Sr6Au5As (Immm) by DFT-r2SCAN => DOS(EF) (with SOC) 0.46 per eV per atom
Sr4IrZn (C2/c) by DFT-r2SCAN => DOS(EF) (with SOC) 0.62 per eV per atom
Zr10CuSn7 (P-31m) by DFT-r2SCAN => DOS(EF) (with SOC) 0.56 per eV per atom
Sc4HfRh5 (P4/mmm) by DFT-r2SCAN => DOS(EF) (with SOC) 0.50 per eV per atom, E_coh (SOC) 5.88 eV/atom
InSbTe2 (P21/m) by r2SCAN+rVV10 => DOS(EF) (with SOC) 0.14 per eV per atom
CuAu4In4 (I-42m) by DFT-r2SCAN => DOS(EF) (with SOC) 0.33 per eV per atom
VPt6Ga (P4/mmm) by DFT-r2SCAN => DOS(EF) (with SOC) 0.58 per eV per atom
Ti2Mn3Sb2 (R3m) by DFT-r2SCAN => DOS(EF) (with SOC) 0.56 per eV per atom
HfNiIrZn (I-4m2) by DFT-r2SCAN => DOS(EF) (with SOC) 0.30 per eV per atom, E_coh (SOC) 5.23 eV/atom
Tl3MnSe4 (I-43m) by r2SCAN+rVV10 => DOS(EF) (with SOC) 0.23 per eV per atom
Ca2YAu6 (C2/m) by DFT-r2SCAN => DOS(EF) (with SOC) 0.38 per eV per atom
LaSc2Te4 (Cmcm) by r2SCAN+rVV10 => DOS(EF) (with SOC) 0.47 per eV per atom
KIr2GeP (I4mm) by DFT-r2SCAN => DOS(EF) (with SOC) 0.24 per eV per atom
TaAl14 (P42/mnm) by DFT-r2SCAN => DOS(EF) (with SOC) 0.36 per eV per atom, E_coh (SOC) 3.85 eV/atom
BiRhRuO6 (P42nm) by DFT-r2SCAN => DOS(EF) (with SOC) 0.11 per eV per atom
Ta3NiRu2 (Cmmm) by DFT-r2SCAN => DOS(EF) (with SOC) 0.55 per eV per atom, E_coh (SOC) 6.86 eV/atom
Nb4RuIr3 (Pmmm) by DFT-r2SCAN => DOS(EF) (with SOC) 0.85 per eV per atom, E_coh (SOC) 6.81 eV/atom
Ni2FeTe2 (P21/m) by DFT-r2SCAN => DOS(EF) (with SOC) 0.45 per eV per atom
CaRhPtGe2 (I-4m2) by DFT-r2SCAN => DOS(EF) (with SOC) 0.48 per eV per atom
Sc2IrPtGa4 (Amm2) by DFT-r2SCAN => DOS(EF) (with SOC) 0.49 per eV per atom
TaNb2Ge (I-4) by DFT-r2SCAN => DOS(EF) (with SOC) 0.65 per eV per atom
ErSnGe (Cmcm) by DFT-r2SCAN => DOS(EF) (with SOC) 0.40 per eV per atom
La3Ni2PdSn3 (P-62m) by DFT-r2SCAN => DOS(EF) (with SOC) 0.30 per eV per atom
RhPt2Cu (Cmmm) by DFT-r2SCAN => DOS(EF) (with SOC) 0.82 per eV per atom, E_coh (SOC) 4.98 eV/atom